Simulation summary

bare AlN (10-10) substrate, P atom (bonded to 3 H, and to Al of the surface) of intact adsorbed PH3, θ = 1.08 nm⁻² | PBEsol ΔSCF on r2SCAN+rVV10 geometries (remark: not checked against measurements) | phosphorus 2p3/2 core-electron binding energy shift (ΔCEBE) from P bonded to 3 H in gaseous PH3: -0.43 eV